Relaxed structures from a DFT study of these cases:
- an O vacancy with added 2 H near the interface of amorphous Al2O3 on amorphous SiO2
- an O vacancy near the interface of amorphous Al2O3 on amorphous SiO2

They can include metastable forms and reference structures, such as a clean host or a free molecule. Learned potentials proposed many of the starting structures, and made any amorphous part.

A periodic cell (Al52H2O147Si35, charge -1, net moment 1 μB), relaxed in r2SCAN:
236
Lattice="11 0 0 0 11 0 0 0 24.3453" pbc="T T T"
Al 2.397 8.416 0.034
Al 5.358 0.996 0.129
Al 2.504 2.909 0.132
O 2.876 6.346 0.183
Si 7.138 7.413 0.246
O 1.049 1.95 0.348
O 4.206 8.695 0.334
Si 8.9 5.143 0.413
O 4.08 2.16 0.489
Al 5.997 4.812 0.585
O 2.411 10.291 0.579
Al 0.907 0.211 0.75
Al 10.52 2.802 0.844
O 7.651 4.343 1.138
O 9.437 1.53 1.159
O 6.074 6.542 1.168
Al 9.861 7.75 1.235
O 8.106 8.308 1.24
O 9.553 6.028 1.644
Al 3.861 9.987 1.619
O 5.152 0.185 1.726
O 1.876 8.004 1.682
O 2.636 3.695 1.755
Al 2.387 6.318 1.929
O 5.434 4.103 2.071
Al 4.171 2.941 2.176
O 10.915 3.533 2.397
O 0.632 10.856 2.492
Al 8.52 1.268 2.566
O 10.531 8.516 2.603
Al 7.422 9.092 2.832
O 7.511 10.835 2.778
O 1.178 5.533 2.921
Al 5.434 6.786 2.915
O 5.798 8.48 2.911
Al 1.267 9.18 2.882
Al 7.128 4.109 3.014
Al 10.314 5.135 3.003
O 7.093 2.27 3.091
Al 1.52 3.69 3.188
O 3.687 6.441 3.178
O 3.068 9.872 3.177
Al 5.936 0.863 3.256
O 4.418 1.984 3.627
O 8.758 4.377 3.706
Al 0.333 0.864 3.914
O 1.65 2.007 3.904
O 6.357 5.61 3.92
O 9.621 1.374 3.957
O 8.397 8.367 4.082
O 10.185 6.253 4.344
Al 10.21 7.983 4.344
O 2.776 4.079 4.417
O 0.991 8.531 4.516
Al 3.866 10.29 4.685
O 5.557 10.825 4.668
Al 3.035 5.764 4.788
Al 3.164 2.349 4.99
Al 9.41 2.388 5.402
O 10.852 3.382 5.413
Al 9.16 5.182 5.381
O 0.265 10.889 5.444
O 3.007 0.546 5.601
O 3.561 8.802 5.606
O 4.404 5.721 5.843
Al 6.227 5.932 5.756
Al 7.903 8.194 5.799
O 8.001 6.368 6
Al 1.88 8.32 5.981
O 8.381 3.65 6.096
O 1.986 6.577 6.146
O 6.114 7.73 6.106
O 7.989 10.03 6.094
Al 6.521 0.025 6.207
O 9.853 8.34 6.196
Al 9.708 10.413 6.425
Al 1.607 0.157 6.586
O 6.565 1.662 6.606
O 9.514 1.23 6.716
O 3.519 2.979 6.682
O 10.321 5.505 6.781
Al 4.746 8.507 6.864
Al 10.995 3.938 7.049
O 6.094 4.599 7.045
Al 7.098 3.165 7.165
O 5.625 9.979 7.24
Al 4.329 4.564 7.288
O 1.682 9.518 7.349
O 1.258 1.464 7.698
O 1.555 4.241 7.73
Al 9.874 6.928 7.694
Al 1.837 5.966 7.877
O 10.108 10.477 8.181
Al 10.495 1.305 8.313
Al 2.532 2.799 8.257
O 10.126 3.101 8.382
O 3.539 5.89 8.386
O 8.761 8.111 8.537
O 4.009 8.751 8.488
O 0.504 6.991 8.569
O 8.718 5.688 8.783
O 7.34 3.29 8.982
O 4.23 3.602 8.975
Al 2.447 9.369 8.992
Al 5.695 9.626 8.983
Al 8.926 9.705 9.223
Al 8.972 4.035 9.345
O 7.316 10.388 9.339
Al 7.731 6.99 9.414
O 5.092 0.254 9.603
O 6.215 7.928 9.633
Al 5.794 3.668 9.833
O 2.442 10.885 9.902
O 1.92 2.68 9.952
O 10.796 1.005 10.18
O 1.76 5.431 10.231
Al 3.679 5.384 10.184
O 5.555 5.302 10.436
Al 0.764 6.917 10.398
O 1.918 8.331 10.386
Al 6.663 0.685 10.473
Al 1.533 1.181 10.792
O 9.492 9.846 10.845
O 9.757 4.09 10.902
Al 4.042 10.863 10.937
O 8.266 1.222 10.978
H 4.055 9.225 10.952
O 5.877 2.437 11.127
Si 9.62 0.389 11.219
O 7.736 6.715 11.162
O 3.996 6.936 11.229
Al 5.842 7.001 11.222
O 10.265 7.225 11.152
Al 1.497 3.893 11.262
O 3.297 4.118 11.696
Si 2.913 8.061 11.74
O 5.74 10.909 11.893
O 3.039 0.753 12.091
Si 9.034 7.032 12.141
O 0.949 2.259 12.2
O 7.57 3.994 12.281
Si 9.168 4.244 12.399
O 1.747 7.095 12.449
Si 6.394 2.991 12.613
O 10.163 0.56 12.737
O 0.802 4.726 12.664
O 5.986 7.865 12.766
H 3.122 8.981 12.866
O 9.268 5.715 13.05
O 8.589 8.211 13.152
Si 10.772 1.953 13.312
Si 3.67 3.993 13.283
O 9.687 3.116 13.405
O 5.28 3.901 13.368
Si 6.07 0.234 13.455
O 6.783 1.697 13.508
Si 1.526 5.862 13.503
Si 3.229 1.009 13.704
Si 7.096 8.443 13.772
O 3.13 2.604 13.96
O 2.979 5.265 14.034
O 6.952 10.054 14.064
O 4.639 0.392 14.192
O 2.124 0.15 14.497
O 0.632 6.424 14.711
O 0.159 1.725 14.859
O 7.017 7.755 15.236
Si 1.054 0.625 15.614
Si 10.969 6.527 16.163
O 0.22 10.384 16.177
O 9.796 5.435 16.425
O 10.331 7.996 16.422
O 1.835 1.315 16.822
Si 6.858 7.853 16.831
O 1.148 6.29 17.232
O 5.391 7.298 17.227
Si 10.674 9.329 17.268
O 7.082 9.427 17.289
O 7.792 6.732 17.535
O 8.171 1.184 17.598
O 1.721 3.757 17.648
Si 8.842 5.53 17.743
O 3.207 8.345 17.914
O 8.202 4.021 17.952
Si 1.875 2.236 18.123
O 9.431 9.952 18.068
Si 7.96 10.588 18.07
Si 1.859 5.256 18.226
O 3.416 5.705 18.256
Si 4.215 7.126 18.286
O 0.711 8.968 18.438
Si 8.019 2.522 18.582
O 3.307 2.016 18.852
O 9.75 6.09 18.972
Si 2.203 9.001 18.992
O 0.75 1.746 19.204
O 6.527 2.286 19.208
O 2.61 10.523 19.248
O 7.277 10.765 19.54
O 1.11 5.251 19.672
O 9.06 2.424 19.843
O 4.723 7.269 19.833
Si 3.329 0.791 19.917
Si 6.336 0.955 20.141
O 4.833 0.403 20.21
Si 10.672 5.75 20.266
O 2.344 8.114 20.338
Si 0.801 1.407 20.809
O 9.724 4.703 21.041
Si 3.674 7.522 21.059
O 2.388 1.233 21.184
Si 9.582 3.135 21.223
O 10.974 0.109 21.263
O 10.998 6.833 21.382
O 6.642 1.345 21.643
O 0.078 2.618 21.588
O 3.377 6.192 21.906
O 4.324 8.636 22.027
O 9.934 8.975 22.113
O 8.559 2.845 22.43
Si 10.121 10.515 22.53
Si 0.026 7.875 22.61
O 8.69 0.234 22.709
Si 7.721 1.514 22.82
O 1.54 8.362 22.9
O 2.497 4.066 23.231
Si 3.434 5.366 23.299
Si 5.074 9.149 23.337
O 5.151 10.722 23.347
O 6.486 8.36 23.49
O 4.968 4.916 23.587
O 8.021 6.231 23.872
O 10.865 10.524 23.942
O 10.511 7.37 24.053
O 6.883 1.732 24.173
O 10.009 4.166 24.209

A periodic cell (Al52H2O147Si35), relaxed in r2SCAN:
236
Lattice="11 0 0 0 11 0 0 0 24.3453" pbc="T T T"
Al 2.369 8.454 0.022
Al 5.369 1.008 0.123
Al 2.493 2.899 0.125
O 2.875 6.339 0.185
Si 7.123 7.428 0.246
O 1.023 1.96 0.346
O 4.172 8.731 0.328
Si 8.89 5.165 0.419
O 4.074 2.155 0.494
Al 5.987 4.819 0.593
O 2.358 10.323 0.581
Al 0.837 0.229 0.754
Al 10.503 2.819 0.847
O 9.449 1.529 1.197
O 7.642 4.361 1.15
O 6.058 6.553 1.165
Al 9.855 7.763 1.216
O 8.096 8.319 1.242
Al 3.825 10.043 1.585
O 5.148 0.202 1.734
O 9.534 6.047 1.657
O 1.856 8.024 1.67
O 2.625 3.679 1.753
Al 2.373 6.343 1.905
O 5.423 4.105 2.08
Al 4.163 2.938 2.173
O 10.903 3.558 2.403
O 0.598 10.884 2.51
Al 8.505 1.283 2.589
O 10.516 8.531 2.59
Al 7.422 9.106 2.83
O 7.495 10.849 2.803
O 1.188 5.553 2.931
Al 5.431 6.799 2.898
O 5.811 8.482 2.934
Al 1.245 9.211 2.859
Al 7.127 4.122 3.009
Al 10.305 5.157 3.006
O 7.076 2.284 3.103
O 3.683 6.465 3.143
Al 1.514 3.699 3.176
O 3.052 9.906 3.153
Al 5.928 0.864 3.283
O 4.397 1.977 3.63
O 8.752 4.389 3.722
Al 0.302 0.886 3.941
O 1.627 2.023 3.911
O 6.366 5.635 3.903
O 9.588 1.382 3.995
O 8.403 8.418 4.096
O 10.171 6.278 4.342
Al 10.201 8.009 4.334
O 2.775 4.09 4.4
O 0.966 8.594 4.505
Al 3.026 5.784 4.726
Al 3.834 10.332 4.66
O 5.532 10.822 4.706
Al 3.139 2.367 4.988
Al 9.39 2.388 5.448
Al 9.149 5.197 5.385
O 10.849 3.342 5.482
O 0.229 10.908 5.479
O 2.976 0.565 5.604
O 3.547 8.844 5.58
Al 6.219 5.963 5.731
O 4.397 5.767 5.777
Al 7.898 8.219 5.802
O 7.995 6.398 6.01
O 1.968 6.617 6.042
Al 1.869 8.369 5.955
O 8.39 3.675 6.135
O 6.112 7.776 6.097
O 9.842 8.359 6.208
O 7.943 10.033 6.16
Al 6.466 0.026 6.276
O 6.57 1.689 6.513
Al 9.666 10.437 6.473
Al 1.582 0.188 6.601
O 3.506 3.008 6.672
O 9.488 1.243 6.769
O 10.332 5.52 6.756
Al 4.734 8.546 6.823
O 6.073 4.613 6.974
Al 10.916 3.927 7.118
Al 7.065 3.178 7.162
Al 4.321 4.605 7.238
O 1.702 9.543 7.358
O 5.564 10.016 7.377
O 1.237 1.49 7.707
O 1.505 4.264 7.724
Al 1.826 5.976 7.732
Al 9.862 6.945 7.653
Al 2.512 2.856 8.245
O 3.514 5.955 8.249
O 10.013 10.479 8.232
Al 10.485 1.296 8.372
O 3.996 8.591 8.436
O 10.109 3.085 8.498
O 0.539 7.017 8.469
O 8.755 8.092 8.569
O 8.779 5.612 8.772
O 7.253 3.243 8.953
O 4.125 3.744 8.967
Al 2.537 9.391 8.978
Al 5.705 9.347 9.074
Al 8.805 9.713 9.265
Al 8.857 3.953 9.439
Al 7.821 6.881 9.443
O 7.152 10.373 9.435
O 6.271 7.718 9.589
O 5.267 1.435 9.68
O 2.706 10.98 9.75
O 1.967 2.715 9.949
Al 5.66 3.376 9.912
Al 3.761 5.387 10.016
O 0.025 0.843 10.169
O 1.856 5.475 10.241
Al 0.79 6.915 10.244
H 4.752 9.777 10.334
Al 6.852 0.948 10.43
O 5.577 5.177 10.417
O 1.972 8.334 10.378
O 8.556 1.309 10.565
Al 4.306 0.329 10.682
Al 1.678 1.199 10.783
O 9.438 9.853 10.866
Si 9.749 0.388 11.144
O 9.4 4.081 11.069
O 4.058 6.941 11.082
O 10.364 7.274 11.1
O 7.839 6.64 11.184
Al 5.912 6.82 11.226
Al 1.652 3.917 11.298
O 6.364 2.717 11.414
Si 2.969 7.968 11.699
O 5.887 0.155 11.786
O 3.401 4.041 11.773
O 3.138 0.797 11.981
Si 9.145 7.074 12.126
O 1.012 2.275 12.18
H 3.548 9.191 12.238
Si 9.184 4.348 12.639
O 0.916 4.858 12.585
O 10.104 0.67 12.686
O 1.996 7.256 12.749
O 6.019 7.755 12.724
Si 6.547 3.108 12.973
O 7.647 4.232 13.114
O 9.512 5.853 13.097
O 8.611 8.247 13.094
Si 10.847 1.979 13.31
Si 6.149 0.283 13.401
Si 3.684 3.921 13.381
O 9.919 3.242 13.526
Si 3.263 0.96 13.631
O 5.261 3.827 13.632
Si 1.612 5.883 13.579
O 6.912 1.686 13.693
Si 7.109 8.402 13.722
O 6.934 10.012 13.94
O 3.085 2.523 13.986
O 4.686 0.369 14.075
O 2.996 5.187 14.131
O 2.172 0.044 14.384
O 0.23 1.611 14.826
O 0.669 6.377 14.764
O 7.027 7.758 15.206
Si 1.146 0.521 15.559
Si 10.982 6.474 16.201
O 0.325 10.288 16.151
O 9.798 5.39 16.433
O 10.346 7.944 16.45
O 1.943 1.238 16.748
Si 6.857 7.828 16.807
O 5.394 7.251 17.207
O 1.147 6.216 17.279
Si 10.698 9.295 17.259
O 7.077 9.401 17.279
O 7.803 6.719 17.514
O 8.148 1.169 17.568
O 1.708 3.667 17.66
Si 8.832 5.502 17.739
O 8.173 4.003 17.94
O 3.162 8.217 17.873
O 9.444 9.964 17.999
Si 7.961 10.571 18.041
Si 1.902 2.131 18.076
Si 1.865 5.164 18.247
O 3.429 5.608 18.27
Si 4.214 7.042 18.262
O 0.699 8.953 18.469
Si 8.005 2.501 18.557
O 3.318 1.951 18.848
O 9.739 6.04 18.983
Si 2.213 8.931 18.96
O 0.766 1.568 19.121
O 6.52 2.262 19.198
O 2.715 10.431 19.163
O 7.3 10.749 19.526
O 1.103 5.171 19.689
O 9.063 2.401 19.81
O 4.721 7.233 19.811
Si 3.353 0.708 19.889
Si 6.352 0.933 20.133
O 4.856 0.372 20.246
Si 10.668 5.692 20.269
O 2.346 8.083 20.334
Si 0.796 1.321 20.744
Si 3.685 7.502 21.039
O 2.367 1.086 21.144
O 9.708 4.663 21.066
Si 9.628 3.083 21.183
O 10.884 0.111 21.287
O 0.01 6.779 21.386
O 0.16 2.619 21.454
O 6.675 1.355 21.629
O 3.392 6.186 21.912
O 4.326 8.626 22.013
O 9.923 8.923 22.113
O 8.701 2.705 22.447
Si 10.069 10.462 22.545
Si 0.025 7.833 22.597
O 8.605 0.102 22.772
Si 7.74 1.459 22.82
O 1.526 8.358 22.891
O 2.49 4.062 23.235
Si 3.429 5.359 23.298
Si 5.053 9.161 23.322
O 5.128 10.735 23.351
O 6.465 8.379 23.506
O 4.959 4.899 23.602
O 8.005 6.245 23.88
O 10.818 10.486 23.962
O 10.518 7.335 24.054
O 6.894 1.739 24.166
O 9.992 4.183 24.222

A periodic cell (Al52H2O147Si35), relaxed in r2SCAN:
236
Lattice="11 0 0 0 11 0 0 0 24.3453" pbc="T T T"
Al 2.381 8.414 0.034
Al 5.348 0.994 0.132
Al 2.492 2.904 0.134
O 2.872 6.336 0.192
Si 7.121 7.413 0.242
O 4.186 8.7 0.343
O 1.035 1.949 0.354
Si 8.892 5.151 0.412
O 4.066 2.152 0.502
Al 5.99 4.81 0.584
O 2.381 10.295 0.582
Al 0.873 0.211 0.746
Al 10.507 2.804 0.84
O 7.643 4.344 1.138
O 9.432 1.529 1.17
O 6.062 6.539 1.172
Al 9.844 7.756 1.228
O 8.087 8.31 1.238
Al 3.834 10.005 1.603
O 5.136 0.187 1.738
O 9.532 6.035 1.651
O 1.864 8.001 1.685
O 2.628 3.693 1.759
Al 2.377 6.318 1.925
O 5.427 4.1 2.074
Al 4.161 2.939 2.177
O 10.907 3.537 2.397
O 0.612 10.862 2.495
Al 8.501 1.267 2.564
O 10.515 8.524 2.595
Al 7.41 9.092 2.826
O 7.492 10.834 2.784
O 1.178 5.535 2.933
Al 5.431 6.78 2.911
O 5.795 8.47 2.93
Al 1.253 9.189 2.869
Al 7.125 4.106 3
Al 10.308 5.14 2.995
O 7.078 2.269 3.098
Al 1.51 3.685 3.187
O 3.684 6.437 3.172
O 3.057 9.88 3.168
Al 5.924 0.856 3.269
O 4.407 1.982 3.63
O 8.751 4.377 3.7
Al 0.311 0.87 3.914
O 1.643 2 3.895
O 6.36 5.608 3.919
O 9.595 1.364 3.961
O 8.388 8.375 4.077
O 10.17 6.258 4.335
Al 10.199 7.988 4.33
O 2.764 4.071 4.42
O 0.978 8.544 4.505
Al 3.853 10.29 4.675
O 5.54 10.824 4.689
Al 3.035 5.756 4.767
Al 3.147 2.339 4.987
Al 9.398 2.373 5.408
O 10.857 3.334 5.416
Al 9.143 5.18 5.364
O 0.237 10.888 5.442
O 2.983 0.534 5.596
O 3.56 8.8 5.586
Al 6.223 5.935 5.749
O 4.4 5.72 5.827
Al 7.889 8.206 5.789
O 8.005 6.378 6.018
Al 1.881 8.329 5.958
O 8.377 3.649 6.086
O 1.985 6.582 6.097
O 6.108 7.735 6.081
O 7.963 10.028 6.105
O 9.84 8.342 6.18
Al 6.486 0.014 6.25
Al 9.681 10.413 6.438
Al 1.582 0.148 6.578
O 6.571 1.664 6.583
O 9.498 1.224 6.727
O 3.516 2.969 6.676
O 10.322 5.483 6.748
Al 4.749 8.512 6.85
Al 10.975 3.91 7.044
O 6.09 4.597 7.022
Al 7.095 3.165 7.16
Al 4.328 4.557 7.273
O 1.647 9.508 7.332
O 5.6 9.972 7.299
Al 9.833 6.916 7.626
O 1.254 1.452 7.696
O 1.538 4.225 7.712
Al 1.83 5.946 7.8
O 10.062 10.47 8.194
Al 10.493 1.29 8.326
Al 2.532 2.795 8.252
O 3.512 5.873 8.348
O 10.116 3.083 8.387
O 3.928 8.667 8.409
O 0.499 6.99 8.471
O 8.758 8.095 8.515
O 8.724 5.666 8.757
O 7.327 3.292 8.969
O 4.228 3.618 8.965
Al 2.426 9.337 8.977
Al 5.596 9.608 9.076
Al 8.879 9.684 9.238
Al 8.965 4.018 9.355
Al 7.728 6.964 9.382
O 7.255 10.31 9.408
O 5.13 0.483 9.509
O 6.189 7.837 9.541
Al 5.787 3.662 9.837
O 1.944 2.683 9.948
O 2.479 10.852 9.873
Al 3.679 5.371 10.149
O 10.855 0.979 10.165
O 1.747 5.449 10.233
Al 0.699 6.89 10.255
Al 6.687 0.739 10.421
O 5.555 5.301 10.418
O 1.894 8.272 10.379
H 4.51 9.369 10.549
Al 1.579 1.176 10.79
O 8.325 1.261 10.835
O 9.496 9.852 10.838
Al 4.126 10.944 10.837
O 9.773 4.111 10.898
O 5.914 2.479 11.146
O 7.759 6.737 11.13
O 10.3 7.241 11.145
Si 9.644 0.4 11.181
O 3.982 6.948 11.166
Al 5.845 7.001 11.182
Al 1.512 3.901 11.273
O 3.314 4.142 11.691
Si 2.853 7.966 11.733
O 5.778 10.972 11.842
O 3.067 0.753 12.031
Si 9.049 7.054 12.123
O 0.965 2.271 12.189
O 7.602 4.019 12.301
Si 9.199 4.271 12.404
H 3.311 9.172 12.41
Si 6.426 3.016 12.63
O 0.843 4.789 12.646
O 10.137 0.597 12.707
O 1.853 7.206 12.724
O 5.984 7.856 12.729
O 9.299 5.747 13.035
O 8.584 8.219 13.135
Si 10.785 1.963 13.304
Si 3.693 3.984 13.283
Si 6.094 0.25 13.415
O 9.737 3.156 13.412
O 5.301 3.912 13.378
O 6.821 1.706 13.5
Si 1.555 5.848 13.59
Si 3.243 0.993 13.656
Si 7.085 8.438 13.752
O 3.147 2.584 13.918
O 6.953 10.053 14.017
O 4.654 0.383 14.136
O 3 5.218 14.081
O 2.132 0.134 14.442
O 0.174 1.7 14.841
O 0.62 6.326 14.789
O 6.984 7.766 15.223
Si 1.076 0.597 15.587
Si 10.942 6.495 16.223
O 0.245 10.356 16.153
O 10.324 7.98 16.43
O 9.758 5.416 16.469
O 1.864 1.293 16.789
Si 6.821 7.852 16.824
O 5.358 7.277 17.218
O 1.107 6.271 17.308
Si 10.66 9.328 17.255
O 7.039 9.427 17.287
O 7.766 6.747 17.539
O 8.12 1.192 17.596
O 1.692 3.722 17.665
Si 8.793 5.529 17.774
O 3.152 8.286 17.896
O 8.138 4.028 17.978
O 9.404 9.97 18.017
Si 1.866 2.193 18.111
Si 7.926 10.59 18.059
Si 1.832 5.213 18.266
O 3.391 5.664 18.287
Si 4.184 7.092 18.28
O 0.675 8.985 18.451
Si 7.975 2.521 18.591
O 3.288 1.987 18.861
O 9.703 6.076 19.01
Si 2.177 8.973 18.979
O 0.732 1.664 19.17
O 6.491 2.278 19.232
O 2.639 10.48 19.218
O 7.261 10.759 19.541
O 1.068 5.191 19.705
O 9.032 2.419 19.842
O 4.697 7.268 19.826
Si 3.315 0.754 19.916
Si 6.317 0.941 20.156
O 4.816 0.39 20.252
Si 10.636 5.717 20.289
O 2.314 8.099 20.338
Si 0.772 1.37 20.784
O 9.678 4.688 21.081
Si 3.651 7.518 21.051
O 2.35 1.165 21.176
Si 9.576 3.112 21.219
O 10.9 0.114 21.278
O 10.99 6.799 21.401
O 0.093 2.623 21.535
O 6.638 1.338 21.657
O 3.369 6.19 21.913
O 4.294 8.631 22.032
O 9.916 8.945 22.122
O 8.608 2.771 22.461
Si 10.078 10.486 22.544
Si 0.014 7.852 22.612
O 8.628 0.156 22.765
Si 7.713 1.478 22.838
O 1.523 8.353 22.907
O 2.486 4.062 23.238
Si 3.423 5.36 23.297
Si 5.048 9.146 23.333
O 5.127 10.718 23.362
O 6.459 8.356 23.494
O 4.955 4.905 23.596
O 8.002 6.23 23.875
O 10.833 10.502 23.954
O 10.504 7.349 24.062
O 6.873 1.73 24.19
O 10.004 4.176 24.218

A periodic cell (Al52H2O147Si35), relaxed in r2SCAN:
236
Lattice="11 0 0 0 11 0 0 0 24.3453" pbc="T T T"
Al 5.367 0.998 0.142
Al 2.399 8.41 0.055
Al 2.506 2.902 0.157
O 2.892 6.337 0.221
Si 7.136 7.41 0.276
O 1.051 1.945 0.38
Si 8.908 5.145 0.438
O 4.205 8.701 0.371
O 4.081 2.151 0.518
Al 6.009 4.81 0.606
O 2.399 10.296 0.6
Al 0.891 0.207 0.771
Al 10.524 2.8 0.867
O 9.448 1.525 1.195
O 7.66 4.341 1.167
O 6.073 6.537 1.202
Al 9.864 7.752 1.254
O 8.105 8.301 1.272
Al 3.848 10.01 1.622
O 5.157 0.186 1.747
O 9.555 6.029 1.674
O 1.878 8 1.705
O 2.642 3.686 1.785
Al 2.394 6.319 1.957
O 5.443 4.095 2.092
Al 4.177 2.938 2.194
O 10.922 3.53 2.424
O 0.634 10.852 2.519
Al 8.522 1.261 2.592
O 10.535 8.514 2.626
O 7.514 10.826 2.806
Al 5.438 6.772 2.944
Al 7.431 9.082 2.863
Al 1.272 9.178 2.899
Al 7.14 4.104 3.027
Al 10.321 5.132 3.023
O 1.189 5.531 2.95
O 5.817 8.458 2.974
O 7.096 2.264 3.118
Al 1.525 3.686 3.214
O 3.69 6.438 3.214
O 3.079 9.871 3.19
Al 5.94 0.855 3.274
O 4.422 1.98 3.644
O 8.765 4.374 3.727
Al 0.333 0.862 3.933
O 1.655 2 3.928
O 6.361 5.594 3.946
O 9.62 1.363 3.987
O 8.413 8.361 4.109
O 2.776 4.073 4.449
O 10.202 6.243 4.37
Al 10.223 7.972 4.363
O 1.008 8.52 4.532
Al 3.877 10.273 4.698
O 5.562 10.82 4.687
Al 3.038 5.755 4.822
Al 3.167 2.335 5.005
Al 9.422 2.379 5.431
O 10.862 3.373 5.431
Al 9.174 5.173 5.403
O 0.268 10.874 5.456
O 3.011 0.523 5.613
O 3.575 8.783 5.616
Al 6.241 5.922 5.778
Al 7.922 8.183 5.826
O 4.415 5.721 5.864
O 8.015 6.359 6.018
Al 1.891 8.309 5.998
O 8.394 3.643 6.114
O 7.999 10.021 6.114
Al 6.531 0.015 6.223
O 2.002 6.573 6.189
O 6.133 7.716 6.151
O 9.872 8.338 6.213
Al 9.718 10.402 6.447
Al 1.61 0.14 6.594
O 6.587 1.655 6.602
O 9.527 1.218 6.74
O 3.536 2.957 6.69
O 10.335 5.496 6.806
Al 4.758 8.502 6.877
O 6.103 4.583 7.049
Al 0.012 3.928 7.065
Al 7.111 3.155 7.179
Al 4.339 4.55 7.303
O 5.628 9.976 7.253
O 1.699 9.506 7.359
O 1.275 1.449 7.704
O 1.578 4.224 7.731
Al 9.893 6.917 7.723
Al 1.846 5.944 7.938
O 10.129 10.463 8.196
Al 10.517 1.294 8.335
Al 2.551 2.784 8.268
O 10.141 3.09 8.394
O 3.561 5.873 8.403
O 8.766 8.104 8.538
O 4.014 8.73 8.49
O 0.519 6.998 8.59
O 8.723 5.68 8.798
O 7.352 3.281 8.989
O 4.253 3.573 8.971
Al 2.464 9.369 9.006
Al 5.711 9.615 8.997
Al 8.942 9.695 9.238
O 7.331 10.377 9.344
Al 8.984 4.025 9.358
Al 7.751 6.986 9.439
O 5.108 0.24 9.61
O 6.227 7.914 9.63
Al 5.806 3.657 9.844
O 2.466 10.89 9.896
O 1.933 2.67 9.956
O 10.818 0.991 10.188
O 1.764 5.426 10.206
Al 3.692 5.377 10.203
O 5.566 5.295 10.433
Al 0.777 6.918 10.443
O 1.932 8.335 10.39
Al 6.678 0.674 10.488
Al 1.554 1.176 10.81
O 9.785 4.085 10.905
O 9.507 9.838 10.856
O 8.288 1.215 10.966
H 4.069 9.222 10.954
Al 4.06 10.861 10.952
O 5.889 2.423 11.128
O 10.253 7.22 11.147
Si 9.638 0.381 11.23
O 7.736 6.708 11.179
O 4.006 6.93 11.234
Al 5.852 6.995 11.235
Al 1.497 3.885 11.26
O 3.303 4.123 11.685
Si 2.925 8.055 11.745
O 5.753 10.905 11.902
O 3.04 0.74 12.098
O 0.958 2.257 12.205
Si 9.037 7.027 12.159
O 7.588 3.981 12.256
Si 9.186 4.236 12.401
O 1.735 7.081 12.416
Si 6.41 2.988 12.612
O 10.179 0.554 12.744
O 0.805 4.728 12.654
O 5.99 7.871 12.769
H 3.133 8.959 12.882
O 9.277 5.705 13.056
O 8.591 8.203 13.167
Si 10.785 1.948 13.325
O 5.293 3.909 13.349
Si 3.682 3.999 13.275
O 9.696 3.107 13.408
Si 6.082 0.234 13.467
O 6.797 1.696 13.508
Si 1.526 5.86 13.502
Si 3.235 1.011 13.714
Si 7.097 8.44 13.788
O 3.143 2.61 13.947
O 2.988 5.274 14.015
O 6.963 10.054 14.071
O 4.648 0.398 14.193
O 2.135 0.157 14.513
O 0.641 6.427 14.71
O 0.172 1.723 14.869
O 7.005 7.755 15.248
Si 1.062 0.623 15.635
Si 10.982 6.523 16.172
O 0.23 10.379 16.19
O 9.81 5.43 16.431
O 10.346 7.992 16.431
O 1.838 1.314 16.845
Si 6.864 7.85 16.848
O 1.166 6.28 17.232
O 5.402 7.294 17.257
Si 10.683 9.324 17.282
O 7.091 9.424 17.303
O 7.806 6.728 17.536
O 8.177 1.18 17.616
O 1.723 3.752 17.676
Si 8.852 5.523 17.748
O 3.217 8.342 17.945
O 8.213 4.015 17.962
O 9.44 9.948 18.081
Si 7.968 10.584 18.088
Si 1.878 2.231 18.151
Si 1.869 5.255 18.242
O 3.426 5.701 18.278
Si 4.224 7.122 18.313
O 0.718 8.96 18.454
Si 8.025 2.518 18.598
O 3.309 2.009 18.878
O 9.757 6.083 18.981
Si 2.206 8.996 19.017
O 0.753 1.736 19.233
O 6.533 2.283 19.227
O 2.607 10.517 19.282
O 7.284 10.762 19.559
O 1.12 5.263 19.688
Si 3.333 0.786 19.943
O 9.063 2.422 19.864
O 4.726 7.262 19.865
O 4.838 0.397 20.235
Si 6.34 0.951 20.156
Si 10.678 5.75 20.276
O 2.343 8.11 20.366
Si 0.807 1.399 20.837
O 9.738 4.702 21.06
Si 3.672 7.515 21.081
O 2.394 1.23 21.214
Si 9.587 3.135 21.238
O 10.986 0.1 21.307
O 10.993 6.835 21.397
O 0.077 2.607 21.617
O 6.641 1.342 21.664
O 3.379 6.189 21.941
O 4.313 8.625 22.066
O 9.92 8.97 22.148
O 8.562 2.854 22.451
Si 0.016 7.868 22.628
Si 10.116 10.509 22.56
O 8.692 0.242 22.742
Si 7.723 1.523 22.834
O 1.528 8.354 22.934
O 2.498 4.064 23.266
Si 3.439 5.359 23.326
Si 5.07 9.145 23.363
O 5.147 10.717 23.377
O 6.481 8.358 23.528
O 4.971 4.904 23.62
O 8.011 6.223 23.905
O 10.843 10.504 23.985
O 10.499 7.353 24.073
O 6.886 1.743 24.194
O 10.016 4.167 24.241
